Q: What does LDA give for Sc6InSnC2 in Fm-3m (remark: doubtful)?
A: The DOS within ~0.4 eV of EF is 0.336 states/eV per atom.

Task: estimate the GGA-PBEsol result for a neutral In vacancy (4-fold site) in In2Al4N5P in P3m1 (36-atom cell, from the pure elements).
Answer: formation enthalpy 5.1 eV

Q: What does r²SCAN give for a (11-20) film of AlCu (about 8 Å thick ({110} on the underlying cubic axes), with Pt for the outermost Cu)?
A: The workfunction is 4.7 eV.

Q: What does GGA-PBEsol give for the (001) face of ZnTi4As4Se in I4/mmm (film thickness 10.1 Å)?
A: The surface formation energy is 0.6 J m⁻².

Task: estimate the WC result for the (101) face of ThCr2Si2-type SrCo2P2 (film thickness 10.6 Å).
Answer: calculated band gap 0.0 eV

Q: What does GGA-PBEsol give for zinc substituting for indium (next to 1 P and 3 Sb) in ordered InP0.5Sb0.5 in P3m1 (site fraction 1/18)?
A: The DOS within ~0.4 eV of EF is 0.107 states/eV per atom.

Q: What does LDA give for the (110) face of zinc-blende CuCl in F-43m (film thickness 9.6 Å) (remark: doubtful: the cells may differ in a second way, such as a distortion that only some of them made, so their differences needn't come from the stated change)?
A: The electron affinity χ is 4.5 eV.

Q: What does HSE06@PBE give for carbon substituting for nitrogen (site 3 of 4) in Ge3N4 in P31c (site fraction 1/16)?
A: The calculated width of the largest electronic gap close to EF is 1.964 eV, the calculated gap between the highest occupied and lowest unoccupied levels is 1.964 eV, the total magnetization of the cell is 1 μ_B and the largest on-site spin moment is 0.249 μ_B.

Task: estimate the r²SCAN result for the (001) face of NaCl-type GaN (film thickness 6.3 Å) (remark: doubtful: it includes the strain energy of another functional's geometry).
Answer: surface formation energy 1.1 J m⁻²

Q: What does r²SCAN give for boron substituting for carbon (site 1 of 5) in 15R-SiC (site fraction 1/20) (remark: doubtful: it includes the strain energy of another functional's geometry)?
A: The ΔE_sub is 2.4 eV.

Q: What does LDA give for the (001) surface of Ti2NbN3 in I4/mmm (6.4 Å film)?
A: The DOS within ~0.2 eV of EF is 0.370 states/eV per atom.

Q: What does LDA give for In2AlBO6 in R32 (remark: doubtful: it includes the strain energy of another functional's geometry)?
A: The alloy formation enthalpy from the R-3c parent compounds InBO3 and InAlO3 is 78.32 meV per atom.

Q: What does PET-OMat-S (machine-learned potential) give for TiTaGe2 in Amm2 (remark: doubtful; without LO-TO splitting)?
A: The highest-frequency Γ mode without LO–TO splitting is 309 cm-1.

Q: What does vdW-DF-cx give for the (010) face of CrTiHfN3 in Imm2 (film thickness 4.3 Å)?
A: The DOS within ~0.2 eV of EF is 0.406 states/eV per atom, the spin polarization near the Fermi level is -7.53 % and the largest on-site spin moment is 2.875 μ_B.

Task: estimate the revPBE+D3(BJ) result for bromine substituting for sulfur (next to 3 In) in InGaSSe in P3m1 (site fraction 1/8) (remark: doubtful: it includes the strain energy of another functional's geometry).
Answer: ΔE_sub 0.9 eV

Task: estimate the PET-OMat-S (machine-learned potential) result for the (010) face of FeNiB2 in Pmn2_1 (film thickness 15.6 Å).
Answer: surface formation energy 2.1 J m⁻²